Simulation summary

Crystal & Case & Functional & Remark & Combined contribution of all gold atoms to the net spin magnetisation [electrons] & Combined contribution of all chromium atoms to the net spin magnetisation [electrons] & Combined contribution of all silicon atoms to the net spin magnetisation [electrons] \\
\hline
Si & interstitial Cr atom adjacent to Au at a substitutional site (Cr$_\text{i}$–Au$_\text{Si}$), q = +1, S = 1, approx. C3v & HSE06 & may be spin-contaminated & -0.33 & 3.71 & -1.38 \\